{"compound": "a-InGaZnO4 model prepared by cooling at 270 K/ps", "system": "O atom (bonded to 2 In, 1 Ga and 1 Zn; 2.82 Å from the defect) at interstitial H (charge -1; as H on metal; nearest metals Zn at 1.6 Å, In at 2.1 Å, Ga at 2.3 Å, Ga at 2.9 Å and Ga at 3.0 Å)", "method": "HSE06 on r2SCAN geometries", "remark": "such values missed their lab check; a learned potential made the glass; usually not the lowest form at this charge", "C_Q (e²qQ/h) of ¹⁷O [MHz]": 2.69}